Crystal	Symmetry	Method	Remark	Formation energy [eV/atom]
GaBNAs	#187	PBE+D3(BJ)	-	0.2
Co2Ga	#65	MACE-MPA-0 (machine-learned potential)	-	0.0
Co2NI	#115	DFT-PBEsol	doubtful	0.3
ordered PbHf0.5Ti0.5O3	#123	DFT-r2SCAN	doubtful: it includes the strain energy of another functional's geometry	-2.7
TiCoCuAl	P4mm	MACE-MPA-0 (machine-learned potential)	doubtful: it relaxed to a cell whose proportions differ from the given one's by over 8%	-0.4
ScCu2AlO4	#164	SevenNet-l3i5 (machine-learned potential)	-	-2.2
TiNb2TaC4	#10	r2SCAN+rVV10	-	-0.8
NdNiSn	#62	DFT-PBE	-	-0.6
ordered Ga0.5Al0.5Sb	#26	PET-OMAD-S (machine-learned potential)	-	-0.1
InGaSbBi	#160	PET-OMat-S (machine-learned potential)	-	0.0
CsHgSb	#194	DFT (LDA)	-	-0.4
Mg2Ag3Zn	#166	MACE-MPA-0 (machine-learned potential)	-	-0.1